DFT results

[r²SCAN] Ca2Ni3PdP4 (P-4m2): calcium 3d density of states at the Fermi energy per eV per calcium atom = 0.22, nickel 3d density of states at the Fermi energy per eV per nickel atom = 0.70, palladium 4d density of states at the Fermi energy per eV per palladium atom = 0.45, phosphorus 3p density of states at the Fermi energy per eV per phosphorus atom = 0.39
[r²SCAN] HoTiGe (P4/nmm): holmium 5d density of states at the Fermi energy per eV per holmium atom = 0.51, titanium 3d density of states at the Fermi energy per eV per titanium atom = 0.46, germanium 4s density of states at the Fermi energy per eV per germanium atom = 0.004, germanium 4p density of states at the Fermi energy per eV per germanium atom = 0.096